DFT results

amorphous HfO2 with 6.7×10¹⁴ OH/cm², reaction O-H* + HfCp(NMe2)3 → O-Hf(C5H5)(NMe2)2* + HNMe2 (HfCp(NMe2)3 = (cyclopentadienyl)tris(dimethylamido)hafnium) at a full inhibitor layer of ethanethiol (bound by EtSH + OH* → C2H5S* + H2O; 3.3 per nm²), lateral cell area 1.19 nm², under 10 Pa of gas | transition-state theory on optB88-vdW//r2SCAN+rVV10 (remark: not checked against measurements; a surface atom is drawn up, over an unknown barrier; an unconfirmed saddle; one patch of a glass that a learned potential made; with estimated vibrations) | Arrhenius activation energy for reaction from the adsorbed state (250 °C) 0.84 eV | log10 of the rate constant from the adsorbed state in s⁻¹ at 250 °C 2.8 | log10 of the reverse rate constant in s⁻¹ at 250 °C 7.0 | decadic logarithm of the reaction probability per incident molecule at 250 °C -6.4